Computed values

Within r²SCAN, La₂TbAl₆ (space group P6/mmm, No. 191) is found to have a density of 4.74 g/cm³ and a states at Fermi level of 0.376 per eV per atom.
Within the study of a defect (r²SCAN, against HSE06's band edges), H in an interstitial position (Hᵢ) in AgZn₂InTe₄ (space group I4̄2m, No. 121) is found to have a defect's formation energy in mid-gap, under the growth that favours it of 1.81 eV and a formation energy of interstitial H⁺ at the valence-band top of 1.08 eV.
Cd₂SF₂ (space group P3̄m1, No. 164) was studied in HSE, where its theoretical least direct gap equals 2.24 eV.
GaAs: GaAs with 1 As, 1 Zn and 1 H added, and 2 Ga removed, in charge state −2, structure 064d9c was studied in our DFT code (PBEsol), where its energy from the start equals -2.61 eV.
Pb₂HfO₆ (space group P2₁/c, No. 14) was studied in HSE06+D3, where its volume equals 12.8 Å³/atom.
Within HSE06 multiphonon and radiative capture coefficients in Shockley-Read-Hall statistics, the Ba center in 6-nm-thick Al₆Ga₁₆In₁₄N₃₆ is found to have a log10 of the SRH lifetime of -8.15 s.
Within PBEsol Born-Oppenheimer dynamics, a recoiling thallium atom in −1.72%-strained GaAs is found to have a displacement threshold of 8.60 eV.
Within HSE, RbSnCl₃ (space group R3c, No. 161) is found to have a theoretical least direct gap of 3.96 eV.
Within Quantum ESPRESSO (PBE), a zb-B₂AsP layer (thickness d = 20 µm, doping N = 4 × 10¹⁵ cm⁻³) (remark: an upper limit) is found to have a log10 of the tunnelling current at breakdown of -20 A/cm².
Within DD-RSH-CAM, with the vacuum from r²SCAN, the (101̄7) facet of 15R-ZnS is found to have an electron affinity by DD-RSH-CAM of 3.04 eV and an ionisation energy by DD-RSH-CAM of 7.09 eV. As measured, ZnS (phase not stated) has an ionisation energy of 7.5 eV (photothreshold). As measured, ZnS (zincblende, F-43m) has an electron affinity of 3.9 eV.
The (110) surface of Tl3VS4 (space group I-43m) was studied in r²SCAN+rVV10, where its semilocal electron affinity equals 3.52 eV and its semilocal ionisation energy equals 5.63 eV.
Within r²SCAN+rVV10, Ce₂In (space group P6₃/mmc, No. 194) is found to have a largest atomic moment of 1.38 μB.
AgOF (space group P21/c) was studied in HSE, where its theoretical band gap equals 1.21 eV.
ScGeSbO6 (space group P-31c) was studied in r²SCAN, where its volume equals 11.1 Å³/atom.
Within our DFT code (PBEsol), Al2O3: α-Al2O3 with 1 O and 1 H added, in charge state −1, structure 1bdeb9 is found to have an energy from the start of -0.08 eV.
Within r²SCAN+rVV10, PbTi₂SnO₆ (space group P4mm, No. 99) is found to have a net magnetic moment of 0.00 μB/atom.